Formula & Symmetry & System & Theory & Remark & Result \\
\hline
HfZrO$_{4}$ (hafnium zirconium oxide) & Pc, No. 7 & substitutional nitrogen impurity at the oxygen site next to a substitutional silicon impurity at the hafnium site, polar orthorhombic phase, Hf and Zr in alternate (001) planes, charge -1, at a 4-fold site of O, C1 symmetry, atom: the defect's Si, with 3 O, 1 N and 1 Zr as neighbours & r2SCAN meta-GGA & - & highest local vibrational mode (LVM) frequency with only this atom allowed to move 703 cm⁻¹; single-atom vibrational frequency along the axis of intermediate stiffness with all other atoms frozen 632 cm⁻¹; ν̃_E (softest axis, all other atoms fixed) 482 cm⁻¹ \\
2H-WSe$_{2}$ & P6$_{3}$/mmc, No. 194 & substitutional chlorine impurity at the selenium site next to a substitutional oxygen impurity at the selenium site, 2H polytype, at the measured lattice, charge 0, Cs symmetry, atom: the defect's O, with 3 W as neighbours & r2SCAN meta-GGA & - & highest local vibrational mode (LVM) frequency with only this atom allowed to move 500 cm⁻¹; single-atom vibrational frequency along the axis of intermediate stiffness with all other atoms frozen 494 cm⁻¹; ν̃_E (softest axis, all other atoms fixed) 480 cm⁻¹ \\
MgO (magnesium oxide) & - & substitutional gallium impurity at the magnesium site next to hydrogen in an interstitial position, charge -2, C3v symmetry, atom: the defect's H, with 1 Ga, 3 Mg and 1 O as neighbours & r2SCAN meta-GGA & - & highest local vibrational mode (LVM) frequency with only this atom allowed to move 1742 cm⁻¹; single-atom vibrational frequency along the axis of intermediate stiffness with all other atoms frozen 1617 cm⁻¹; ν̃_E (softest axis, all other atoms fixed) 1611 cm⁻¹ \\
low quartz (SiO$_{2}$) & - & substitutional sulfur impurity at the oxygen site, charge 0, C1 symmetry, atom: the defect's S, with 2 Si as neighbours & r2SCAN meta-GGA & - & highest local vibrational mode (LVM) frequency with only this atom allowed to move 487 cm⁻¹; single-atom vibrational frequency along the axis of intermediate stiffness with all other atoms frozen 377 cm⁻¹; ν̃_E (softest axis, all other atoms fixed) 161 cm⁻¹ \\
GaN (gallium nitride) & - & substitutional beryllium impurity at the gallium site next to a substitutional fluorine impurity at the nitrogen site, charge -1, C1 but nearly Cs symmetry, atom: the defect's F, with 1 Be and 2 Ga as neighbours & r2SCAN meta-GGA & - & highest local vibrational mode (LVM) frequency with only this atom allowed to move 410 cm⁻¹; single-atom vibrational frequency along the axis of intermediate stiffness with all other atoms frozen 319 cm⁻¹; ν̃_E (softest axis, all other atoms fixed) 163 cm⁻¹ \\
beta-Ga$_{2}$O$_{3}$ & - & substitutional carbon impurity at the oxygen site next to a substitutional carbon impurity at the oxygen site, charge +1, at a 3-fold site of O, Ci symmetry, atom: the other of the defect's two C, with 1 C and 2 Ga as neighbours & r2SCAN meta-GGA & - & highest local vibrational mode (LVM) frequency with only this atom allowed to move 1184 cm⁻¹; single-atom vibrational frequency along the axis of intermediate stiffness with all other atoms frozen 597 cm⁻¹; ν̃_E (softest axis, all other atoms fixed) 404 cm⁻¹ \\
cubic Y2O3 & Ia-3 & Al on Y's site next to a vacancy of O, charge +1, C1 symmetry, atom: the defect's Al, with 4 O as neighbours & r2SCAN meta-GGA & - & highest local vibrational mode (LVM) frequency with only this atom allowed to move 442 cm⁻¹; single-atom vibrational frequency along the axis of intermediate stiffness with all other atoms frozen 424 cm⁻¹; ν̃_E (softest axis, all other atoms fixed) 391 cm⁻¹ \\
anatase TiO$_{2}$ & - & substitutional nitrogen impurity at the oxygen site next to a substitutional nitrogen impurity at the oxygen site, charge +2, Ci but nearly C2h symmetry, atom: the other of the defect's two N, with 1 N and 3 Ti as neighbours & r2SCAN meta-GGA & - & highest local vibrational mode (LVM) frequency with only this atom allowed to move 1112 cm⁻¹; single-atom vibrational frequency along the axis of intermediate stiffness with all other atoms frozen 649 cm⁻¹; ν̃_E (softest axis, all other atoms fixed) 300 cm⁻¹ \\
alpha-Al2O3 & R-3c & P on Al's site, charge -1, C3 symmetry, atom: the defect's P, with 3 O as neighbours & PBEsol at r²SCAN's lattice & - & highest local vibrational mode (LVM) frequency with only this atom allowed to move 332 cm⁻¹ \\
AlN (aluminum nitride) & - & substitutional phosphorus impurity at the aluminum site, charge +2, C3v symmetry, atom: the defect's P, with 4 N as neighbours & r2SCAN meta-GGA & - & highest local vibrational mode (LVM) frequency with only this atom allowed to move 592 cm⁻¹; single-atom vibrational frequency along the axis of intermediate stiffness with all other atoms frozen 592 cm⁻¹; ν̃_E (softest axis, all other atoms fixed) 581 cm⁻¹ \\
argutite (GeO$_{2}$) & - & substitutional nitrogen impurity at the oxygen site next to hydrogen in an interstitial position, charge 0, Cs symmetry, atom: the defect's H, with 1 N as neighbours & r2SCAN meta-GGA & - & highest local vibrational mode (LVM) frequency with only this atom allowed to move 3305 cm⁻¹; single-atom vibrational frequency along the axis of intermediate stiffness with all other atoms frozen 1332 cm⁻¹; ν̃_E (softest axis, all other atoms fixed) 1026 cm⁻¹ \\
4H-SiC & P6$_{3}$mc, No. 186 & substitutional arsenic impurity at the silicon site next to a substitutional chlorine impurity at the carbon site, 4H polytype, charge -1, C1 but nearly Cs symmetry, atom: the defect's Cl, with 3 Si as neighbours & PBEsol at r²SCAN's lattice & - & highest local vibrational mode (LVM) frequency with only this atom allowed to move 302 cm⁻¹ \\
C & Fd$\bar{3}$m, No. 227 & carbon self-interstitial, charge +1, D2 but nearly D2d symmetry, atom: the defect's C, with 3 C as neighbours & r2SCAN meta-GGA & - & highest local vibrational mode (LVM) frequency with only this atom allowed to move 1461 cm⁻¹; single-atom vibrational frequency along the axis of intermediate stiffness with all other atoms frozen 1177 cm⁻¹; ν̃_E (softest axis, all other atoms fixed) 621 cm⁻¹ \\
cubic BN & - & substitutional carbon impurity at the boron site next to a vacancy on the boron sublattice, charge +1, Cs symmetry, atom: the defect's C, with 4 N as neighbours & RPBE at r²SCAN's lattice & - & highest local vibrational mode (LVM) frequency with only this atom allowed to move 949 cm⁻¹ \\
zinc-blende ZnS & F-43m & Al on Zn's site next to interstitial H, charge 0, C3v symmetry, atom: the defect's Al, with 1 H and 4 S as neighbours & r2SCAN meta-GGA & - & highest local vibrational mode (LVM) frequency with only this atom allowed to move 349 cm⁻¹; single-atom vibrational frequency along the axis of intermediate stiffness with all other atoms frozen 349 cm⁻¹; ν̃_E (softest axis, all other atoms fixed) 337 cm⁻¹ \\
zinc-blende GaAs & F-43m & Si on Ga's site next to a vacancy of Ga, charge 0, Cs symmetry, atom: the defect's Si, with 4 As as neighbours & r2SCAN meta-GGA & the ground state's spin is unsure & highest local vibrational mode (LVM) frequency with only this atom allowed to move 344 cm⁻¹; single-atom vibrational frequency along the axis of intermediate stiffness with all other atoms frozen 331 cm⁻¹; ν̃_E (softest axis, all other atoms fixed) 323 cm⁻¹ \\
monoclinic ZrO$_{2}$ & - & substitutional nitrogen impurity at the oxygen site next to a substitutional titanium impurity at the zirconium site, charge +2, at a 3-fold site of O, C1 symmetry, atom: the defect's N, with 1 O, 1 Ti and 1 Zr as neighbours & r2SCAN meta-GGA & - & highest local vibrational mode (LVM) frequency with only this atom allowed to move 769 cm⁻¹; single-atom vibrational frequency along the axis of intermediate stiffness with all other atoms frozen 553 cm⁻¹; ν̃_E (softest axis, all other atoms fixed) 353 cm⁻¹ \\
ferroelectric orthorhombic HfO$_{2}$ & - & substitutional carbon impurity at the oxygen site next to a substitutional silicon impurity at the hafnium site, charge +2, at a 4-fold site of O, C1 symmetry, atom: the defect's Si, with 3 O and 1 C as neighbours & r2SCAN meta-GGA & the structure may be metastable in r2SCAN & highest local vibrational mode (LVM) frequency with only this atom allowed to move 659 cm⁻¹; single-atom vibrational frequency along the axis of intermediate stiffness with all other atoms frozen 572 cm⁻¹; ν̃_E (softest axis, all other atoms fixed) 516 cm⁻¹ \\
bixbyite Sc$_{2}$O$_{3}$ & - & substitutional aluminum impurity at the scandium site, charge +1, C1 symmetry, atom: the defect's Al, with 5 O as neighbours & PBEsol at r²SCAN's lattice & - & highest local vibrational mode (LVM) frequency with only this atom allowed to move 373 cm⁻¹ \\